## rhombohedral Pd2Sn4Bi3 (R-3m, no. 166)
DFT-r2SCAN results
average volume per atom: 26.8 Å^3/atom

## orthorhombic RbY2SbS5 (Fmmm, no. 69)
r2SCAN+rVV10 results
average volume per atom: 27.0 Å^3/atom